Calculated properties

Compound & Theory & Average DOS within approximately ±0.2 eV of the Fermi level [states/eV per atom] & Mean Fermi velocity ⟨vF⟩ [10⁵ m/s] \\
\hline
hcp iron & r2SCAN+rVV10 & 1.125 & 3.794 \\